First-principles data

Within r2SCAN ΔSCF on r2SCAN+rVV10 geometries, a surface O atom (bonded to 3 Al, and to Hf of the adsorbate; level with the adsorbate-free surface's top heavy atom) beside the adsorbed product of the step HfCl3* → HfCl2* + Cl* (earlier: HfCl4 dissociates at its bond to Cl) on clean α-Al$_2$O$_3$(0001) slab (coverage = 0.73/nm2) (remark: its lab check passed, but had no case like this; the product may have lower forms) is found to have an O 1s binding energy (referenced to the vacuum level of the adsorbate-free surface, calibrated to one measured line) of 536.74 eV, an O 1s CLS relative to the substrate component of 1.40 eV, an initial-state contribution to the substrate-referenced oxygen 1s binding-energy shift of 1.48 eV and a relaxation contribution to the O 1s chemical shift with respect to the substrate peak of -0.08 eV.
An O atom (in C6H19N3OTa; bonded to H and Ta; accepting 2 H bonds from O, donating an H bond to O) of the adsorbed product of the step O-Ta(NMe2)4* + H2O → O-Ta(NMe2)3(OH)* + HNMe2 (earlier: Ta(NMe2)5 binds at O-H and loses NMe2 as HNMe2) on α-cristobalite SiO2(101) with 4.9 single silanols per nm² (coverage 0.61 per nm²) was studied in PBEsol ΔSCF on r2SCAN+rVV10 geometries (remark: its lab check passed, but had no case like this; the product may have lower forms), where its O 1s binding energy (referenced to the vacuum level of the adsorbate-free surface, calibrated to one measured line) equals 536.86 eV and its O 1s CLS relative to the substrate component equals -1.08 eV.
Within PBEsol ΔSCF on r2SCAN+rVV10 geometries, a surface O atom (bonded to Hf, and to Hf of the adsorbate; 0.3 Å above the adsorbate-free surface's top heavy atom) beside the adsorbed product of the step O-H* + O-Hf(NMe2)3* → (O)2Hf(NMe2)2* + HNMe2 (earlier: Hf(NMe2)4 binds at O-H and loses NMe2 as HNMe2) on (-111)-oriented monoclinic HfO$_2$ after surface hydroxylation (2.3 × 10¹⁴ terminal and 2.3 × 10¹⁴ bridging OH groups/cm²) (coverage = 0.76/nm2) (remark: its lab check passed, but had no case like this; the product may have lower forms) is found to have an O 1s binding energy (referenced to the vacuum level of the adsorbate-free surface, calibrated to one measured line) of 534.15 eV and an O 1s CLS relative to the substrate component of -1.20 eV.